| Compound | Space group | Case | Theory | Remark | Result |
|---|---|---|---|---|---|
| adsorbed B2H6 on the clean (001) surface of C54-TiSi2 | - | coverage 0.64 per nm², reacted: 1 of its B on 1 Ti, 1 of its B on 1 Si and 1 Ti, 3 of its H on 1 Ti, rearranged, and in the adsorbate 1 B-H bond opened | r²SCAN+rVV10 | not checked against measurements; the thin slab distorts; the surface is metastable, as it has a lower form; other products may be lower | reactive adsorption energy from the gas (negative if exothermic) -1.41 eV |
| AlN | P63mc | ordered alloy with As on 1 of 8 N sites, wurtzite-type, uncharged Al8N7As cell in space group P3m1, [0001] tensile loading with all other stresses relaxed to zero | DFT-r2SCAN | - | distance between the Al-N neighbours that the load stretches most (at 10% tensile strain) 2.225 Å; distance between the Al-N neighbours that the load stretches most (at 11.2% tensile strain) 2.364 Å; distance between the Al-N neighbours that the load stretches most (at 11.9% tensile strain) 2.472 Å |
| beta-Ga2O3 | C2/m | As on O's site, on the O site with 3 Ga neighbours at a mean 1.87 Å, net spin 1 μB at charge +2 and 0 μB at charge +1, in a metastable form at charge +2 | DD-r²SCAN | one charge is never the lowest (negative U) | transition level above valence band (+2/+1) 1.87 eV; transition level below conduction band (+2/+1) 3.67 eV |
| C-type Y2O3 | - | Y vacancy (V_Y), charge +2, spin 3/2, on the Y site with 6 O at a mean 2.28 Å, about C2 symmetry, nucleus: Y with 6 O at 2.22 to 2.32 Å, 2.29 Å from the atom with the most spin, mean of 2 alike | PBEsol on HSE06 geometries | the state is in doubt; the ground state is unsure; the isotropic part lacks core polarization | isotropic ⁸⁹Y hyperfine coupling a 1.90 MHz; axial ⁸⁹Y hyperfine coupling b (A∥ = a + 2b) 0.06 MHz |
| amorphous Ga-Zn-O with Ga:Zn = 1:1 | - | O atom (bonded to 2 Ga and 1 Zn; 2.69 Å from the defect) at an O vacancy holding one H (charge -1; as H on metal; the missing O was bonded to 2 Ga and 2 Zn; nearest metals Ga at 1.5 Å, Ga at 1.6 Å, Zn at 1.9 Å, Zn at 2.4 Å and Zn at 2.9 Å) | LAK on r²SCAN geometries | such values missed their lab check; a learned potential made the glass; metals trap two of the electrons, and in HSE06 such forms are almost never as stable as charge +1 | quadrupole coupling C_Q of ¹⁷O 4.53 MHz |
| conversion of surface-bound Al(CH3)3 and RuCl4 into surface-bound Al(CH3)3Cl and RuCl3 on Ru(0001) | - | - | rev-vdW-DF2 | this method missed its lab check; only an estimate, as no saddle converged | activation barrier from the separately adsorbed reactants 0.18 eV |
| polar orthorhombic (Pca21) Hf0.5Zr0.5O2 with Sn on 6.25% of the cation sites | - | (001) growth plane, +2% biaxial strain, disorder represented by a single quasi-random Hf15Zr15Sn2O64 supercell | r²SCAN+rVV10 | - | effective coordination number of Sn 5.9; mean bond length of Sn 2.095 Å; effective coordination number of Hf 6.5; mean bond length of Hf 2.138 Å; effective coordination number of Zr 6.6; mean bond length of Zr 2.155 Å |
| wurtzite ZnO with Li on 8.33% of the cation sites and compensating vacancies on 4.17% of the O sites | - | stress-free, one quasi-random Zn44Li4O46 cell | DFT-r2SCAN | not checked against measurements | lattice constant a 3.239 Å; lattice constant c 5.219 Å |